DFT results

When the reaction Cl* + H* → HCl(g) (recombinative desorption) at the two atoms of one dimer (Si-Cl and Si-H) on otherwise Cl-covered Si(001)-2×1 (2.36 nm² cell) is calculated with transition-state theory on HSE06-D3(BJ)//r²SCAN+rVV10 (remark: r2SCAN+rVV10 missed its lab check on barriers; the products lie above the transition state; the saddle may be that of another motion), the log10 k (k in s⁻¹) at 400 °C is -4.8, the log10 k (k in s⁻¹) at 600 °C is -0.4, the log10 k (k in s⁻¹) at 800 °C is 2.3 and the log10 k (k in s⁻¹) at 1000 °C is 4.2.